Computed values

Compound & Symmetry & Method & Fermi-level density of states g(E$_{F}$) in the presence of SOC [per eV per atom] \\
\hline
Ti$_{6}$CuBi$_{2}$ & No. 189 & DFT-r2SCAN & 0.69 \\
Ag$_{4}$CuSn$_{3}$Se$_{8}$ & No. 12 & DFT-r2SCAN & 0.29 \\
CePtAl$_{2}$ & No. 63 & DFT-r2SCAN & 0.67 \\
Th2CuSi3 & P-6m2 & DFT-r2SCAN & 0.37 \\